Calculated properties

ordered K0.5Na2.5As (space group R-3m) | an independent-particle absorption spectrum (r2SCAN, shifted to HSE06's gap) | photon energy at α = 1 × 10⁴ cm⁻¹: 1.07 eV | ε∞ (IPA): 7.28 | polarization-dependent absorption edge shift: 0.01 eV | calculated energy of the absorption threshold above the fundamental gap: 0.04 eV
Si2OCl2 (space group C2/m) | an independent-particle absorption spectrum (r2SCAN+D4, shifted to HSE06's gap) | photon energy at α = 1 × 10⁴ cm⁻¹: 1.75 eV | ε∞ (IPA): 3.53 | long-wavelength birefringence in the independent-particle approximation: 0.469 | static refractive index in the independent-particle approximation: 1.88 | calculated energy of the absorption threshold above the fundamental gap: 0.00 eV